Calculated properties

a learned potential, in random cells that it relaxed and DFT didn't gives Hf3Zr3NiTe2 [P-62m] (pair: Hf Zr) an ordering energy by a learned potential of 42 meV per atom. a learned potential, in random cells that it relaxed and DFT didn't gives Li₂NiSi [No. 216] (pair: Li Ni) an ordering energy by a learned potential of 48 meV per atom.